Calculated properties

* MoInO4 (P2_1/c): r2SCAN+U C44 82.5 GPa, C55 50.9 GPa, C66 74.6 GPa, C15 -0.5 GPa, C25 19.0 GPa, C35 -14.4 GPa
* SnCdCu2Se2S2 (Fmm2): r2SCAN C44 31.1 GPa, C55 31.6 GPa, C66 13.5 GPa